{"formula": "amorphous 47Al2O3–27La2O3–26.1SiO2 (mol%)", "xc": "r2SCAN+rVV10", "remark": "a learned potential made the glass", "harmonic specific heat at 100 K [J/(g K)]": 0.202, "harmonic specific heat at 150 K [J/(g K)]": 0.306, "harmonic specific heat at 200 K [J/(g K)]": 0.391, "harmonic specific heat at 250 K [J/(g K)]": 0.458, "harmonic specific heat at 300 K [J/(g K)]": 0.511, "harmonic specific heat at 400 K [J/(g K)]": 0.584}